| compound | symmetry | case | theory | remark | Si-29 contact hyperfine constant [MHz] | ²⁹Si dipolar hyperfine coupling T (A∥ = a_iso + 2T) [MHz] |
|---|---|---|---|---|---|---|
| 4H-silicon carbide | No. 186 | substitutional Hg impurity at the Si site, 4H polytype, charge +1, spin 3/2, on the hexagonal site of Si, about C3v symmetry, nucleus: Si with 4 C at 1.86 to 1.88 Å, 1.86 Å from the atom with the most spin, mean of 3 alike, the lower in isotropic coupling's size of 2 such | HSE06 | the isotropic part lacks core polarization | 6.20 | -0.24 |
| Si (silicon) | - | interstitial Co atom, charge 0, spin 1/2, about D3d symmetry, nucleus: Si with 4 Si at 2.36 Å, 5.9 Å from the atom with the most spin, mean of 12 alike | DD-PBE0 on HSE06 geometries | not HSE06's ground state; the isotropic part lacks core polarization | 4.11 | 0.14 |